Calculated properties

TiAg4 (space group I4/m)
functional: r2SCAN
computed energy gap: 0.00 eV

In5As2Sb3 (space group Cm), (010) surface, 9.0 Å film
functional: HSE06
E_vac − E_VBM: 5.06 eV

Zr3Fe2Rh, thin (110)-oriented layer, ~9 Å thick ({110} of the parent cubic lattice), outermost Fe replaced by Ru
functional: PBEsol
workfunction: 4.24 eV

PtNi2Cu3Al6 (space group I4mm), In dopant on an Al site (next to 6 Al, 2 Cu, 4 Ni and 2 Pt), with 4.17% indium
functional: HSE06
DOS near EF (about ±0.4 eV): 0.214 states/eV per atom

Sr5O4 (space group I4/m), (1 0 0) facet, slab thickness = 8.2 Å
functional: HISS+SOC
electron affinity (EA): 1.40 eV

VPt3S2Se6 (space group Pm), 2D sheet, 2-layer stack
functional: HSE12s
remark: doubtful
computed energy gap: 0.51 eV

Ga2Al3N5 (space group Imm2), Sn dopant on an Al site (site 2 of 2), 1 out of 15
functional: HSE06
remark: doubtful: it includes the strain energy of another functional's geometry
substitution energy: 5.80 eV

Ti5Co4Al (space group P4/mmm), (1 0 1) facet, slab thickness = 5.7 Å
functional: r2SCAN
remark: doubtful
workfunction: 4.00 eV